First-principles data

PBE0 with 44% exact exchange predicts that MgCdF4 (space group P2/c) (share: 44) has a PBE0 bandgap (44% HF exchange) of 9.53 eV.